With DFT-r2SCAN, we obtain for Zn5O4 [P3m1] a ρ of 5.61 g/cc, a signed distance to the hull of all other phases (positive above) of 87 meV atom⁻¹, an E_coh of 3.45 eV per atom and an electronic density of states at the Fermi level N(E_F) of 0.03 per eV per atom.
Calculations on LaCu5Si [Cmcm] with DFT-r2SCAN yield a ρ of 7.72 g/cc, a signed distance to the hull of all other phases (positive above) of 89 meV atom⁻¹, an E_coh of 4.22 eV per atom and an electronic density of states at the Fermi level N(E_F) of 0.42 per eV per atom.
Calculations on Pd2AgZn3 [P4/mmm] (ISPIN = 1) with DFT-r2SCAN yield a ρ of 9.86 g/cc, an E_coh of 2.98 eV per atom and an electronic density of states at the Fermi level N(E_F) of 0.269 per eV per atom.
Calculations on Y2Mg2O5 [R-3m] with DFT-r2SCAN yield a ρ of 4.44 g/cc, a signed distance to the hull of all other phases (positive above) of 254 meV atom⁻¹ and an E_coh of 6.09 eV per atom.
With DFT-r2SCAN, we obtain for Nb3V2Ge [Fd-3m] a ρ of 7.78 g/cc, a signed distance to the hull of all other phases (positive above) of 121 meV atom⁻¹, an E_coh of 5.59 eV per atom and an electronic density of states at the Fermi level N(E_F) of 0.94 per eV per atom.
With r2SCAN+U, we obtain for Tl2NiGeO5 [P-1] a ρ of 7.98 g/cc and a signed distance to the hull of all other phases (positive above) of 64 meV atom⁻¹.
Calculations on Pd5AgTe [P4/mmm] with DFT-r2SCAN yield a ρ of 10.61 g/cc, an E_coh of 3.85 eV per atom and an electronic density of states at the Fermi level N(E_F) of 0.381 per eV per atom.
With r2SCAN+U, we obtain for ZrV2O5 [Cc] a ρ of 4.99 g/cc and a signed distance to the hull of all other phases (positive above) of 70 meV atom⁻¹.
Calculations on MgVO2 [I4_1/amd] with DFT-r2SCAN yield a ρ of 4.63 g/cc, a signed distance to the hull of all other phases (positive above) of 32 meV atom⁻¹ and an E_coh of 5.60 eV per atom.
Calculations on TlNbF6 [Fm-3m] with DFT-r2SCAN yield a ρ of 3.26 g/cc and an E_coh of 4.79 eV per atom.
Calculations on Ti2RuO6 [P2_1/c] with DFT-r2SCAN yield a ρ of 5.15 g/cc, a signed distance to the hull of all other phases (positive above) of 29 meV atom⁻¹ and an E_coh of 6.22 eV per atom.
With DFT-r2SCAN, we obtain for Ru4C [P6_3/mmc] a ρ of 11.50 g/cc, a signed distance to the hull of all other phases (positive above) of 184 meV atom⁻¹, an E_coh of 6.38 eV per atom and an electronic density of states at the Fermi level N(E_F) of 0.65 per eV per atom.
Calculations on Sc4As2S3 [C2] with r2SCAN+rVV10 yield a ρ of 3.78 g/cc, a signed distance to the hull of all other phases (positive above) of 16 meV atom⁻¹, an E_coh of 5.51 eV per atom and an electronic density of states at the Fermi level N(E_F) of 0.06 per eV per atom.
With r2SCAN+U+rVV10, we obtain for tetragonal scheelite BVO a ρ of 7.13 g/cc. Experimentally, BiVO4 (pucherite, Pbcn) has a density of 6.57 g/cm³.
With DFT-r2SCAN, we obtain for CdCoCr4S8 [F-43m] a ρ of 4.10 g/cc and an E_coh of 4.06 eV per atom.
With DFT-r2SCAN, we obtain for L12 TiPd3 a ρ of 10.33 g/cc, an E_coh of 4.90 eV per atom and an electronic density of states at the Fermi level N(E_F) of 0.304 per eV per atom.